Formula  Space group  Theory  Result
Cs2MoO2S2  C2/c  r2SCAN+rVV10  field gradient Vzz (Cs) 3.72 ×10²¹ V/m²; field gradient's asymmetry (Cs) 0.57; quadrupole coupling size (Cs) 0.309 MHz; highest NQR line (Cs) 0.064 MHz; field gradient Vzz (Mo) -3.39 ×10²¹ V/m²; field gradient's asymmetry (Mo) 1
CaRh2Zn4  P42/mnm  r2SCAN  field gradient Vzz (Ca) 1.78 ×10²¹ V/m²; field gradient's asymmetry (Ca) 0.45; quadrupole coupling size (Ca) 1.75 MHz; highest NQR line (Ca) 0.368 MHz; field gradient Vzz (Rh) -5.64 ×10²¹ V/m²; field gradient's asymmetry (Rh) 0.48